DFT results

According to r2SCAN meta-GGA, an O atom (bonded to 2 Ga and 1 Zn; 3.15 Å from the defect) at interstitial H (charge -1; as a hydroxyl; nearest metals Zn at 2.4 Å, Zn at 2.4 Å, Ga at 2.6 Å, In at 2.9 Å and In at 3.5 Å) in low-density a-InGaZnO4 model with ρ = 5.24 g·cm⁻³ (remark: not checked against measurements; a learned potential made the glass; it may ionize in a larger cell; metals trap two of the electrons, and in HSE06 such forms are almost never as stable as charge +1; without the cell's charged background, about 0.2 eV higher per unit of positive charge; with the core hole its sign may differ) has an O 1s BE shift (initial state only) vs. mean O BE of the defect-free film of 0.54 eV and an initial-state ΔBE(O 1s) vs. the same atom without the defect of 0.10 eV.